Computed values

When NaBrO3 (sodium bromate) (space group P2_13) is calculated with r2SCAN shifted to the HSE06 gap, the long-wavelength index of refraction is 1.73, the high-frequency dielectric constant ε∞ is 3.00, the real part of the complex refractive index at 589 nm is 1.76, the constringence is 37, the threshold energy for direct absorption of 1 per micrometer is 6.35 eV and the theoretical energy difference ΔE (absorption onset minus band gap) is 0.00 eV. Measurements on it find a refractive index of 1.616 (cubic, single crystal, at 589 nm). When Cs8As2Se (space group Immm) is calculated with r2SCAN+rVV10 shifted to the HSE06 gap, the long-wavelength index of refraction is 2.47, the high-frequency dielectric constant ε∞ is 6.11, the real part of the complex refractive index at 589 nm is 2.87, the optical birefringence (λ → ∞) is 0.093, the 589 nm birefringence is 0.757 and the threshold energy for direct absorption of 1 per micrometer is 1.54 eV.